* regular As-As bond with added F near the interface of Al2O3 on As-terminated In0.5Ga0.5As(001), 1.2 Å below the upper Al2O3/As-terminated In0.5Ga0.5As(001) interface (interface 1), in the In0.5Ga0.5As: HSE06 (remark: one site in one model; one charge is only metastable; the passivant doesn't stay bonded at the defect; includes a wider rearrangement of the stack; this method missed its lab check) +1/0 trap level above the In0.5Ga0.5As valence band edge -0.59 eV, 0/-1 trap level above the In0.5Ga0.5As valence band edge -0.10 eV